Calculated properties

K₂CdTiO₄ (No. 82), +2.25% shear strain between [001] and [110] by r²SCAN+D3(BJ)-ATM (remark: doubtful) -> hole effective mass (harmonic mean over directions) 5.290 mₑ
Mg₄S₂SeTe (No. 123) by HLE17 (remark: doubtful) -> hole effective mass (harmonic mean over directions) 0.572 mₑ
InTaP₂O₈ (No. 12) by mBJ (remark: doubtful) -> hole effective mass (harmonic mean over directions) 3.457 mₑ
HfZrSnO₆ (No. 107) by r²SCAN+rVV10 -> hole effective mass (harmonic mean over directions) 0.886 mₑ
Cd₆S₂SeTe₃ (No. 8), +2% biaxial strain in the (001) plane by mTASK -> hole effective mass (harmonic mean over directions) 0.345 mₑ
NaHgSe (No. 12), +1% uniaxial strain along [001] by r²SCAN -> hole effective mass (harmonic mean over directions) 0.526 mₑ
LuNiF5 (C2/c) by GGA-PBEsol (remark: doubtful) -> hole effective mass (harmonic mean over directions) 7.325 mₑ
InAl5P2As4 (P3m1), -0.5% biaxial strain in the (0001) plane by GGA-PBEsol -> hole effective mass (harmonic mean over directions) 0.264 mₑ, median of the energy distribution of optical transitions 4.264 eV, total energy per atom referenced to zero strain 0.586 meV atom⁻¹, average of the two in-plane principal stresses (tension taken as positive) -0.801 GPa
Tl4HClBr2 (P2/m) by vdW-DF-C09 -> hole effective mass (harmonic mean over directions) 0.456 mₑ, G_VRH 7.16 GPa, Young's modulus (Voigt–Reuss–Hill average) 19.27 GPa, VRH Poisson's ratio 0.346, speed of sound (longitudinal, polycrystalline) 2.101 km/s
Mg2HgZn2Te5 (I-4m2) by r²SCAN-L -> hole effective mass (harmonic mean over directions) 0.330 mₑ
PbBi₂S₄ (No. 63) by TPSS (remark: doubtful) -> hole effective mass (harmonic mean over directions) 0.690 mₑ
SrPtF6 (Fm-3m), +3% biaxial strain in the (001) plane by r²SCAN (remark: doubtful) -> hole effective mass (harmonic mean over directions) 7.154 mₑ
Cs2LiLaI6 (Fm-3m) by GGA-PBEsol (remark: doubtful) -> hole effective mass (harmonic mean over directions) 0.930 mₑ
BaSrCu₂S₂F₂ (No. 99) by GGA-PBEsol -> hole effective mass (harmonic mean over directions) 0.860 mₑ
C₈H₈Br₄ (No. 14), +1.5% biaxial strain in the (001) plane by rVV10 -> hole effective mass (harmonic mean over directions) 1.524 mₑ, total energy per atom referenced to zero strain 0.474 meV atom⁻¹, average of the two in-plane principal stresses (tension taken as positive) 0.368 GPa
In₃GaSe₃S (No. 160), +3.6% shear strain between [11-20] and [0001] by r²SCAN+D3(BJ) -> hole effective mass (harmonic mean over directions) 0.265 mₑ, total energy per atom referenced to zero strain 1.015 meV atom⁻¹, shearing stress (τ) 0.331 GPa